Computed values

Formula; Case; Functional; Remark; Absolute IR intensity A per cell (E-field perpendicular to the surface) [km/mol]
OH-terminated α-cristobalite SiO2(101) with 4.9 single Si-OH groups per nm²; "band of the Si-O stretch of OH bonded to Si (mixed with the motion of the slab's own bonds; 2 modes per cell) at the reacting site after the step O-MoCl4* + H2O → O-MoCl3(OH)* + HCl (earlier: MoCl5 binds at O-H and loses Cl as HCl), 1.6 nm² cell"; r²SCAN+rVV10; "not checked against measurements; the product may have lower forms"; 42